Computed values

reaction NH<sub>3</sub>* + O* → NH<sub>2</sub>* + OH* on the Co(0001) surface
functional: rev-vdW-DF2
remark: this method missed its lab check; a lower minimum lies just before the saddle
E<sub>TS</sub> − E<sub>IS</sub>, with the reactants adsorbed separately as the initial state: 0.91 eV

reaction MoO<sub>2</sub>Cl<sub>2</sub>* + Al* → MoO<sub>2</sub>Cl* + AlCl* on the Mo(110) surface
functional: optB88-vdW//rev-vdW-DF2
remark: the same calculation in rev-vdW-DF2 missed its lab check; the barrier may be too low, as DFT didn't follow the whole path
E<sub>TS</sub> − E<sub>IS</sub>, with the reactants adsorbed separately as the initial state: 0.73 eV